r2SCAN+D3(BJ)-ATM run on LaCuAlSi2 (space group I4mm) finished: near-Fermi-level density of states (DOS, window half-width ≈ 0.2 eV) = 0.219 states/eV per atom
MS2 run on PtCu2Al (space group P4/mmm) finished: near-Fermi-level density of states (DOS, window half-width ≈ 0.2 eV) = 0.392 states/eV per atom, mean carrier speed at the Fermi energy = 6.530 10⁵ m/s
HSE06 run on TaNb2N (space group Cmmm), using the TaCr2N cell parameters finished: near-Fermi-level density of states (DOS, window half-width ≈ 0.2 eV) = 0.436 states/eV per atom, mean carrier speed at the Fermi energy = 5.616 10⁵ m/s
HSE06 run on MgLaCu2Al (space group I-4m2) finished: near-Fermi-level density of states (DOS, window half-width ≈ 0.2 eV) = 0.636 states/eV per atom
HSE06 run on FeAu2Sb (space group I4/mmm) (remark: not the ground state) finished: near-Fermi-level density of states (DOS, window half-width ≈ 0.2 eV) = 0.358 states/eV per atom, spin polarization around the Fermi energy = -29.50 %, largest local spin magnetic moment μ_spin = 3.518 Bohr magnetons
PBEsol run on NiSnSb (space group R-3m) finished: near-Fermi-level density of states (DOS, window half-width ≈ 0.2 eV) = 0.522 states/eV per atom, Hill-averaged shear modulus GH = 17.45 GPa, Hill-averaged Young's modulus = 49.35 GPa, C11 = 118.6 GPa, C12 = 79.56 GPa, C13 = 90.83 GPa
rev-vdW-DF2 run on HfZrAg2 (space group P4mm) finished: near-Fermi-level density of states (DOS, window half-width ≈ 0.2 eV) = 0.547 states/eV per atom, mean carrier speed at the Fermi energy = 4.758 10⁵ m/s
PBEsol run on Pd2Zn3 (space group R-3m) finished: near-Fermi-level density of states (DOS, window half-width ≈ 0.2 eV) = 0.204 states/eV per atom, Hill-averaged shear modulus GH = 41.97 GPa, Hill-averaged Young's modulus = 114.8 GPa, C11 = 254.0 GPa, C12 = 114.2 GPa, C13 = 87.58 GPa